Within r2SCAN+rVV10, harmonic, Cd1 P1 Ra1 Se2 Sm1 (space group Cmcm) is found to have a r2SCAN-calculated lowest optical vibrational frequency at Γ (minus sign for imaginary modes) of 47 1/cm, a highest Γ-point phonon frequency without LO-TO splitting (r2SCAN) of 305 1/cm, a lowest cell-doubling phonon frequency (r2SCAN, negative if imaginary) of 26 1/cm, a r2SCAN most negative phonon frequency (0 if no imaginary modes) of 0 1/cm, a maximum phonon frequency (r2SCAN) of 326 1/cm and an avg. phonon freq. (DFT, r2SCAN) of 130 1/cm.
Within r2SCAN, harmonic, As1 Cu1 Sr1 (space group P63/mmc) is found to have a r2SCAN-calculated lowest optical vibrational frequency at Γ (minus sign for imaginary modes) of 80 1/cm, a highest Γ-point phonon frequency without LO-TO splitting (r2SCAN) of 198 1/cm, a lowest cell-doubling phonon frequency (r2SCAN, negative if imaginary) of 49 1/cm, a r2SCAN most negative phonon frequency (0 if no imaginary modes) of 0 1/cm, a maximum phonon frequency (r2SCAN) of 217 1/cm and an avg. phonon freq. (DFT, r2SCAN) of 133 1/cm.
Ge6 Sc1 Te2 (space group R-3m) was studied in r2SCAN+rVV10, harmonic, where its r2SCAN-calculated lowest optical vibrational frequency at Γ (minus sign for imaginary modes) equals 19 1/cm, its highest Γ-point phonon frequency without LO-TO splitting (r2SCAN) equals 290 1/cm, its lowest cell-doubling phonon frequency (r2SCAN, negative if imaginary) equals 9 1/cm, its r2SCAN most negative phonon frequency (0 if no imaginary modes) equals 0 1/cm, its maximum phonon frequency (r2SCAN) equals 290 1/cm and its avg. phonon freq. (DFT, r2SCAN) equals 169 1/cm.
Within r2SCAN, harmonic, As2 Au2 Ca1 Rb1 (space group P-3m1) is found to have a r2SCAN-calculated lowest optical vibrational frequency at Γ (minus sign for imaginary modes) of 41 1/cm, a highest Γ-point phonon frequency without LO-TO splitting (r2SCAN) of 191 1/cm, a lowest cell-doubling phonon frequency (r2SCAN, negative if imaginary) of 22 1/cm, a r2SCAN most negative phonon frequency (0 if no imaginary modes) of 0 1/cm, a maximum phonon frequency (r2SCAN) of 213 1/cm and an avg. phonon freq. (DFT, r2SCAN) of 107 1/cm.